tetragonal Co₂Mn₂N₈PSi₃ [P4̄, #81] by DFT-r2SCAN -> density 4.64 g/cm³, energy above the lowest-energy combination of other phases 68 meV atom⁻¹, cohesive energy of the solid 5.22 eV atom⁻¹
Ir2MoO7 [P42/mmc] by r2SCAN+rVV10 -> density 7.85 g/cm³, energy above the lowest-energy combination of other phases 249 meV atom⁻¹, cohesive energy of the solid 5.29 eV atom⁻¹, electronic DOS g(E_F) 0.39 per eV per atom
ScSiBO5 [P21/c] by DFT-r2SCAN -> density 3.40 g/cm³, cohesive energy of the solid 6.64 eV atom⁻¹
triclinic CrLaO₆Y [P1̄, #2] by DFT-r2SCAN -> density 5.21 g/cm³, energy above the lowest-energy combination of other phases 5 meV atom⁻¹, cohesive energy of the solid 6.19 eV atom⁻¹
rhombohedral Ag₂Ba₂Bi₂Mg₂PbTe₆ [R3̄m, #166] by r2SCAN+rVV10 -> density 6.28 g/cm³, energy above the lowest-energy combination of other phases 75 meV atom⁻¹, cohesive energy of the solid 3.37 eV atom⁻¹, electronic DOS g(E_F) 0.01 per eV per atom
Li2BiIO5 [P1] by DFT-r2SCAN -> density 5.99 g/cm³, energy above the lowest-energy combination of other phases 66 meV atom⁻¹, cohesive energy of the solid 3.59 eV atom⁻¹
monoclinic BiO₅Sr₃ [P2₁/c, #14] by DFT-r2SCAN -> density 5.91 g/cm³, energy above the lowest-energy combination of other phases 17 meV atom⁻¹, cohesive energy of the solid 4.86 eV atom⁻¹
orthorhombic copper antimony diselenide [Cmc2₁, #36] by DFT-r2SCAN -> density 5.71 g/cm³, energy above the lowest-energy combination of other phases 30 meV atom⁻¹, cohesive energy of the solid 3.09 eV atom⁻¹
Ta2O2N [C2] by DFT-r2SCAN -> density 11.66 g/cm³, energy above the lowest-energy combination of other phases 62 meV atom⁻¹, cohesive energy of the solid 7.50 eV atom⁻¹, electronic DOS g(E_F) 0.01 per eV per atom
Ca3Se4 [P-3m1] by DFT-r2SCAN -> density 3.72 g/cm³, cohesive energy of the solid 4.22 eV atom⁻¹
LaAlGeS5 [P21/c] by r2SCAN+rVV10 -> density 3.46 g/cm³, cohesive energy of the solid 4.76 eV atom⁻¹
monoclinic Ge₂MnPd [P2₁/m, #11] by DFT-r2SCAN -> density 7.90 g/cm³, energy above the lowest-energy combination of other phases 33 meV atom⁻¹, cohesive energy of the solid 4.04 eV atom⁻¹, electronic DOS g(E_F) 0.28 per eV per atom
orthorhombic GaMnO₃ [Pnma, #62] by DFT-r2SCAN -> density 5.51 g/cm³, energy above the lowest-energy combination of other phases 54 meV atom⁻¹, cohesive energy of the solid 4.94 eV atom⁻¹
orthorhombic CoMgS₂ [Pmn2₁, #31] by r2SCAN+rVV10 -> density 3.49 g/cm³, energy above the lowest-energy combination of other phases 14 meV atom⁻¹, cohesive energy of the solid 4.32 eV atom⁻¹
TaBF8 [P21] by r2SCAN+rVV10 -> density 4.04 g/cm³, energy above the lowest-energy combination of other phases 18 meV atom⁻¹, cohesive energy of the solid 5.45 eV atom⁻¹
hexagonal AlFe₃Nb₂ [P6₃/mmc, #194] by DFT-r2SCAN -> density 7.58 g/cm³, energy above the lowest-energy combination of other phases -28 meV atom⁻¹, cohesive energy of the solid 5.28 eV atom⁻¹, electronic DOS g(E_F) 0.86 per eV per atom
Ti4CoIr [P42/mmc] by DFT-r2SCAN -> density 8.27 g/cm³, energy above the lowest-energy combination of other phases 127 meV atom⁻¹, cohesive energy of the solid 5.52 eV atom⁻¹, electronic DOS g(E_F) 0.85 per eV per atom
monoclinic BaCuInRaS₄ [P2₁/c, #14], spin-restricted by DFT-r2SCAN -> density 5.24 g/cm³, cohesive energy of the solid 4.20 eV atom⁻¹
trigonal gallium(I) oxide [P3̄m1, #164] by DFT-r2SCAN -> density 6.12 g/cm³, energy above the lowest-energy combination of other phases 170 meV atom⁻¹, cohesive energy of the solid 3.85 eV atom⁻¹, electronic DOS g(E_F) 0.19 per eV per atom [experiment: Ga2O (phase not stated): density 4.77 g/cm³]
triclinic BiO₅Ru₂ [P1̄, #2] by r2SCAN+rVV10 -> density 8.44 g/cm³, energy above the lowest-energy combination of other phases 32 meV atom⁻¹, cohesive energy of the solid 4.97 eV atom⁻¹, electronic DOS g(E_F) 0.16 per eV per atom
Cs4HgP2 [R-3m] by r2SCAN+rVV10 -> density 4.31 g/cm³, energy above the lowest-energy combination of other phases -58 meV atom⁻¹, cohesive energy of the solid 2.06 eV atom⁻¹
ScInSb2 [P3m1] by r2SCAN+rVV10 -> density 5.65 g/cm³, energy above the lowest-energy combination of other phases 69 meV atom⁻¹, cohesive energy of the solid 3.71 eV atom⁻¹, electronic DOS g(E_F) 0.16 per eV per atom
YBe4Al [F-43m] by DFT-r2SCAN -> density 3.24 g/cm³, energy above the lowest-energy combination of other phases 422 meV atom⁻¹, cohesive energy of the solid 3.69 eV atom⁻¹, electronic DOS g(E_F) 0.26 per eV per atom
monoclinic AlBGaN₃ [P2₁, #4] by DFT-r2SCAN -> density 4.17 g/cm³, energy above the lowest-energy combination of other phases 111 meV atom⁻¹, cohesive energy of the solid 5.61 eV atom⁻¹